## reaction Mo(N(CH3)2)2* + H* → Mo(N(CH3)2)* + HN(CH3)2* on Mo/Si-terminated tetragonal MoSi2(110)
harmonic transition-state theory on r2SCAN+rVV10//rev-vdW-DF2 results
remark: the same calculation in rev-vdW-DF2 missed its lab check on barriers; the saddle is only one stage's, and another may be higher; DFT didn't follow the whole path
base-10 logarithm of the per-site forward rate constant in s⁻¹ at 200 °C and unit coverages: -1.4
base-10 logarithm of the per-site forward rate constant in s⁻¹ at 300 °C and unit coverages: 1.1
base-10 logarithm of the per-site forward rate constant in s⁻¹ at 400 °C and unit coverages: 2.9
log10 of the site-normalized backward rate constant in s⁻¹ at unit coverages, 300 °C: 7.4

## bare Mo(110), one impact of a neutral 5 eV Cl atom, incident along the normal, on a line that passes 0.87 Å from Mo at the top and 0.84 Å from Mo 2.1 Å below the top, slab at 0 K, depths below the host's highest atom, negative above it
r2SCAN molecular dynamics results
remark: one trajectory, not a mean
instantaneous depth of the bombarding particle 1.3 fs into the trajectory: -3.42 Å
instantaneous depth of the bombarding particle 11.1 fs into the trajectory: -2.79 Å
instantaneous depth of the bombarding particle 20.4 fs into the trajectory: -2.15 Å
instantaneous depth of the bombarding particle 32.3 fs into the trajectory: -1.47 Å
instantaneous depth of the bombarding particle 46.8 fs into the trajectory: -1.43 Å
instantaneous depth of the bombarding particle 59.9 fs into the trajectory: -1.69 Å

## baddeleyite (zirconium oxide), Ta_Zr–O_i complex, charge 0, spin 1/2, about C1 symmetry, nucleus: Zr with 8 O at 2.05 to 2.39 Å, 2.19 Å from the atom with the most spin
r2SCAN on HSE06 geometries results
remark: this charge is never the stable one
e²qQ/h (⁹¹Zr): 20.7 MHz
net spin within the atom's Voronoi cell: -0.014 electrons

## tetragonal (P42/nmc) Hf0.5Zr0.5O2 with Ba on 3.12% of the cation sites and compensating vacancies on 1.56% of the O sites, clamped to the polar phase's (001) plane at -2% biaxial strain, in its own lowest orientation, one quasi-random Zr16Hf15BaO63 cell
GGA-PBEsol results
remark: the same calculation in r2SCAN+rVV10 missed its lab check; the tetragonal cell is distorted, and is tetragonal only on average
energy relative to the polar o-phase (Pca2_1) film: 35.0 meV per formula unit

## reaction Al(C2H5)3* → Al(C2H5)2* + C2H5* on Al/Ni-terminated NiAl(110) precovered with 1.2 acac per nm², 1.64 nm² cell, acac: acetylacetonate
r2SCAN+rVV10//rev-vdW-DF2 results
remark: the same calculation in rev-vdW-DF2 missed its lab check on clean surfaces' barriers; the clean surface's cell may differ in width
change in transition-state energy from the clean surface, with both energies relative to the gas: 0.05 eV

## gas-phase dissociation Mo(vtms)(CO)4 → Mo(CO)4 + SiMe3(vinyl), vtms: vinyltrimethylsilane
r2SCAN-D4//ωB97X-D3(BJ) results
remark: not checked against measurements; a structure keeps a stray imaginary mode
BDE(0 K): 1.56 eV

## a-InGaZnO (In:Ga:Zn = 1:2:1), O atom (bonded to 1 In and 2 Ga; 1.92 Å from the defect) at interstitial H (charge -1; as a hydroxyl; nearest metals Ga at 2.3 Å, Ga at 2.4 Å, In at 2.5 Å, Ga at 2.6 Å and In at 2.9 Å)
r2SCAN meta-GGA results
remark: not checked against measurements; a learned potential made the glass; metals trap two of the electrons, and in HSE06 such forms are almost never as stable as charge +1; includes a lasting rearrangement of the glass; without the cell's charged background, about 0.2 eV higher per unit of positive charge; with the core hole its sign may differ
O 1s BE shift (initial state only) vs. mean O BE of the defect-free film: -0.25 eV
O 1s binding energy shift in the initial-state approximation, relative to the same atom without the defect: -0.53 eV

## amorphous SiO2 with 4.1 OH per nm², Ru atom (bonded to 3 O of the surface) of the adsorbed product of the step O-H* + O-Ru(EtCp)* → (O)2Ru* + EtCpH (earlier: Ru(EtCp)(dmpd) binds at O-H and loses dmpd as Hdmpd; dmpd = 2,4-dimethylpentadienyl), coverage 0.69 per nm²
PBEsol ΔSCF on r2SCAN+rVV10 geometries results
remark: not checked against measurements; one small patch, and a learned potential made the glass; the surface is metastable, as it has a lower form; the product may have lower forms; less sure, as electrons probably drifted into a level that the hole pulls down; about the mean of a spin-split line; functionals disagree widely; less sure for a transition metal in a compound
core-level Ru 3d5/2 binding-energy shift (relative to Ru bonded to 10 C in gaseous Ru(EtCp)(dmpd)): 2.61 eV

## a-InGaZnO (In:Ga:Zn = 3:2:1), O atom (bonded to 2 Ga and 2 Zn; 3.21 Å from the defect) at an O vacancy (charge 0; the missing O was bonded to 3 In and 1 Zn; nearest metals In at 1.9 Å, Zn at 1.9 Å, In at 2.1 Å, In at 3.2 Å and Zn at 3.5 Å)
r2SCAN meta-GGA results
remark: such values missed their lab check; a learned potential made the glass; it may ionize in a larger cell
oxygen-17 quadrupolar coupling C_Q: 2.99 MHz
η_Q: 0.71

## bare AlN(10-10) surface, band of the antisymmetric C-H stretch of CH3 bonded to N (mixed with the C-H stretch of CH3 bonded to N; the 3rd highest in wavenumber of 3 such; 2 modes per cell) at the reacting site after the step Hf(NMe2)4 → Hf(NMe2)3* + NMe2*, 0.9 nm² cell
GGA-PBEsol results
remark: not checked against measurements; the product may have lower forms; rough, from few k-points
I_IR per cell (in-plane, x + y): 130 km/mol

## SiH2Cl2* → SiHCl2* + H* on Si-terminated tetragonal WSi2(112) with 14.5 preadsorbed Si atoms/nm², 1.24 nm² cell
RPBE//rev-vdW-DF2 results
remark: not checked against measurements; the surface itself rearranges; the layer rearranges into a lower form than its reference; an adsorbed state may be short-lived; the search may have missed a lower arrangement of the layer
reaction energy E_rxn, non-interacting separate adsorbates: -1.03 eV

## wurtzite gallium(III) nitride in No. 186, Nb_Ga, charge +1, spin 1/2, about C1 symmetry, nucleus: Ga with 4 N at 1.93 to 1.96 Å, 3.28 Å from the atom with the most spin, the higher in isotropic coupling's size of 2 such
r2SCAN on HSE06 geometries results
remark: the isotropic part lacks core polarization; in a test radical the isotropic part was over 25% off the all-electron value
gallium-69 contact hyperfine constant: 121 MHz
Ga-69 dipolar hyperfine constant A_dip (A∥ = A_iso + 2A_dip): 4.58 MHz

## a free-standing (-111) film of 6 cation layers cut from monoclinic (P21/c) HfO2, with 2 H2O taken up on each face, doped with 1 Si for Hf per 44 Å² cell, dopants in the outermost cation layer
one-shot HSE06 on r2SCAN+rVV10 orbitals and geometries results
remark: not checked against measurements; includes a lasting rearrangement of the host; sensitive to the arrangement of H; the k-mesh can miss a band edge
depth of the valence band maximum below the vacuum level of the face near the dopants: 8.13 eV
E_vac − E_VBM at the far surface: 7.25 eV
electron affinity χ on the dopant side: 2.29 eV
depth of the conduction band minimum below the vacuum level of the far face: 1.42 eV
calculated VBM–CBM gap (counting any surface states): 5.83 eV

## bare (111) slab of bixbyite-phase In2O3, Hf atom (bonded to 4 N, and to O of the surface) of intact adsorbed Hf(NEtMe)4, coverage 0.56 per nm²
HSE06 ΔSCF on r2SCAN+rVV10 geometries results
remark: not checked against measurements; less sure for a transition metal in a compound
shift in Hf 4f7/2 binding energy from that of Hf with 4 N nearest neighbours in Hf(NEtMe)4 vapour: 0.75 eV

## gaseous (SiCl3)2O, name: hexachlorodisiloxane
binary-encounter-Bethe (BEB) theory on G0W0 levels//ωB97X-D3(BJ) results
remark: not checked against measurements
total electron-impact ionization cross section Q_ion(15 eV): 2.35 Å²
total electron-impact ionization cross section Q_ion(20 eV): 8.47 Å²
total electron-impact ionization cross section Q_ion(30 eV): 17.1 Å²
total electron-impact ionization cross section Q_ion(50 eV): 24.1 Å²
total electron-impact ionization cross section Q_ion(70 eV): 25.5 Å²
total electron-impact ionization cross section Q_ion(100 eV): 24.6 Å²

## amorphous In-Ga-Zn oxide (In:Ga:Zn = 2:1:3), O atom (bonded to 1 In, 2 Ga and 1 Zn; 3.18 Å from the defect) at interstitial H (charge -1; as a hydroxyl; nearest metals Zn at 2.5 Å, Zn at 2.5 Å, In at 2.7 Å, Ga at 2.7 Å and Zn at 3.2 Å)
r2SCAN meta-GGA results
remark: such values missed their lab check; a learned potential made the glass; it may ionize in a larger cell; metals trap two of the electrons, and in HSE06 such forms are almost never as stable as charge +1
oxygen-17 quadrupolar coupling C_Q: -1.39 MHz
η_Q: 0.64